When LaAuTl2 (space group I4/mmm) is calculated with PBEsol with the coupling to phonons, the electronic heat capacity coefficient γ_el is 10.67 mJ/(mol K²).